A neutral In vacancy (site 2 of 6) in In6P2As3Sb (P3m1) (36-atom cell, from the pure elements) was studied in r2SCAN, where its defect formation energy equals 2.0 eV.

Neutral Li in an interstitial position in NaSrAs (sodium strontium arsenide) (F-43m, No. 216) (24-atom host supercell, chemical potentials taken from the elemental phases) was studied in HSE06 (remark: doubtful: it includes the strain energy of another functional's geometry), where its defect formation energy equals 1.0 eV.

Within r2SCAN, a neutral Zr vacancy defect (6-fold site) in Zr2N2O (C2/m, No. 12) (30-atom host supercell, chemical potentials taken from the elemental phases) is found to have a defect formation energy of 12.6 eV.

A neutral Sn vacancy defect in Ba3AlSn2O9 (barium aluminum tin oxide) (P-3m1, No. 164) (30-atom host supercell, chemical potentials taken from the elemental phases) was studied in PET-OMat-S (machine-learned potential), where its defect formation energy equals 8.6 eV.

Neutral P on the As site in Rb2AsP2 (Fmmm, No. 69) (50-atom host supercell, chemical potentials taken from the elemental phases) was studied in r2SCAN+D3(BJ), where its defect formation energy equals -0.1 eV.

Neutral Ti on the Ge site in Ti3Ge (titanium germanide) (Pm-3n, No. 223) (32-atom supercell, Ge-rich conditions) was studied in HSE06 (remark: doubtful: it includes the strain energy of another functional's geometry), where its defect formation energy equals 2.3 eV.

A neutral Sb vacancy defect (site 1 of 3) in ordered GaP0.5Sb0.5 (P1, No. 1) (24-atom host supercell, chemical potentials taken from the elemental phases) was studied in LDA (remark: doubtful: it includes the strain energy of another functional's geometry), where its defect formation energy equals 2.7 eV.

A neutral native Ru interstitial in Ba2RuN2 (barium ruthenium nitride) (I4/mmm, No. 139) (25-atom host supercell, chemical potentials taken from the elemental phases) was studied in vdW-DF-cx (remark: doubtful: it includes the strain energy of another functional's geometry), where its defect formation energy equals 2.6 eV.

Within PBEsol, a neutral Ga vacancy in Cu4GaGe (C2/m) (24-atom cell, from the pure elements) is found to have a defect formation energy of 1.6 eV.

A neutral Ir vacancy defect (site 3 of 4) in Zr-Ta-Ir compound ZrTa2Ir9 (P4/mmm, No. 123) (24-atom host supercell, chemical potentials taken from the elemental phases) was studied in PBEsol, where its defect formation energy equals 3.5 eV.

Within MACE-MPA-0 (machine-learned potential), a neutral As vacancy defect (site 1 of 2) in La6BiAs3Te2 (P-1, No. 2) (36-atom host supercell, chemical potentials taken from the elemental phases) is found to have a defect formation energy of 4.0 eV.

A neutral La vacancy (3-fold site) in La8SiSb5 (I-4) (28-atom cell, from the pure elements) was studied in PBEsol, where its defect formation energy equals 2.3 eV.